We ran HSE06 on CaLaZnIn [F-43m] and found that its volume is 28.2 Å3/atom.

We ran PET-OMAD-S (machine-learned potential) on MgHg3S2Te2 [Amm2] and found that its volume is 29.2 Å3/atom.

We ran PBEsol+D3(BJ) on infinite-layer SrCuO2 [P4/mmm] and found that its volume is 12.7 Å3/atom.

We ran rev-vdW-DF2 on V2Cu [Fmmm] and found that its volume is 12.7 Å3/atom.

We ran vdW-DF3-opt2 on ScAu2NiB [P4/mmm] and found that its volume is 15.1 Å3/atom.

We ran PBEsol on LaHfN2 [R-3m] and found that its volume is 14.0 Å3/atom.

When YClIBr [C2] is calculated with LDA, the volume is 34.3 Å3/atom.

When LaHg3Al [I4mm] (-0.5% biaxial strain in the (001) plane) is calculated with HSEsol, the volume is 23.2 Å3/atom.

When MoCu2Ni [P4/mmm] is calculated with r2SCAN (remark: doubtful: a missing or small moment may come from starting with too little spin, or none), the volume is 12.5 Å3/atom.

We ran HSE06 on ordered In2Sb0.5As2.5 [Imm2] and found that its volume is 29.8 Å3/atom.

When MgGeSe3 [R-3] is calculated with LDA, the volume is 21.8 Å3/atom.

We ran r2SCAN+rVV10 on Ag2Cu2TiTe4 [I-42m] (+0.75% biaxial strain in the (001) plane) and found that its volume is 26.2 Å3/atom.

We ran PBEsol on B2CSe [I-42d] and found that its volume is 9.7 Å3/atom.

When Al4C2SSe [I-4] is calculated with HSE06, the volume is 15.8 Å3/atom.

We ran vdW-DF3-opt2 on La2SSeH2 [P-3m1] and found that its volume is 18.6 Å3/atom.

When YScIn2N4 [P-42m] is calculated with PET-OMat-S (machine-learned potential), the volume is 16.3 Å3/atom.